First-principles data

- yttrium telluride (Y2Te3) (space group #70), (010) face, thickness t = 12.1 Å: GGA-PBEsol ionisation energy 5.01 eV
- ordered Mg0.25Zn0.75S(010) (space group #8), thickness t = 7.7 Å: r²SCAN+D3(BJ) ionisation energy 6.52 eV
- ordered Si0.5Ge0.5(0001) (space group #187), 19.3 Å layer with hydrogen surface passivation: GGA-PBEsol ionisation energy 4.27 eV
- potassium tin telluride (K2Sn3Te5) (space group #12), (100) face, thickness t = 20.4 Å: BEEF-vdW ionisation energy 4.15 eV
- lead zinc sulfide (Pb3Zn2S5) (space group #12), (010) face, thickness t = 4.1 Å: r²SCAN ionisation energy 5.63 eV
- ordered MgS0.8Se0.2(100) (space group #139), thickness t = 7.4 Å: r²SCAN ionisation energy 4.86 eV
- lanthanum bromide (LaBr3), (0001) surface slab, approximately 11 Å thick: HSEsol ionisation energy 7.18 eV
- CuAsO2 (space group #2), two-dimensional crystal, 1 layer thick: sX-LDA ionisation energy 5.85 eV
- BiAs3S6 (space group #11), two-dimensional crystal, 2-layer: r²SCAN+rVV10+SOC ionisation energy 5.34 eV
- Sr2LuNbO6 double perovskite(010), thickness t = 11.6 Å: r²SCAN+D3(BJ) ionisation energy 5.80 eV
- calcium iridium oxide (CaIr2O6) (space group #162), (10-11) face, thickness t = 6.6 Å: r²SCAN (remark: doubtful) ionisation energy 5.29 eV
- Y2LuScO6 (space group P21/c), (010) surface, 5.5 Å film: HSE06 ionisation energy 6.48 eV
- InClBr2 (space group #5), two-dimensional crystal, 3-layer: rVV10 ionisation energy 7.35 eV
- indium lead fluoride (In2PbF4), neutral missing Pb atom in a sheet, supercell size: 28 atoms: r²SCAN (remark: doubtful) ionisation energy 5.21 eV
- NbS2Br2, two-dimensional crystal: GGA-PBEsol ionisation energy 5.56 eV
- PoSbBr (space group #156), two-dimensional crystal, 2-layer: LDA (remark: doubtful) ionisation energy 6.66 eV